Task: estimate the HSE06 result for oxygen-vacancy–sulfur complex near the interface of an amorphous HfO2 film on amorphous In2O3 (2.0 Å into the amorphous HfO2 from interface 1) (remark: one site in one model; includes a wider rearrangement of the stack; this method missed its lab check).
Answer: (+4/+2) charge transition level above the a-In2O3 VBM 1.90 eV